Task: estimate the DD-PBE0 on HSE06 geometries result for O on As's site next to a vacancy of Ga in zinc-blende GaAs [F-43m] (charge 0, spin 1, about Cs symmetry, nucleus: As with 4 Ga at 2.45 to 2.49 Å, 6.77 Å from the atom with the most spin, mean of 2 alike) (remark: the isotropic part lacks core polarization).
Answer: isotropic ⁷⁵As hyperfine coupling a 11.0 MHz and axial ⁷⁵As hyperfine coupling b (A∥ = a + 2b) 5.25 MHz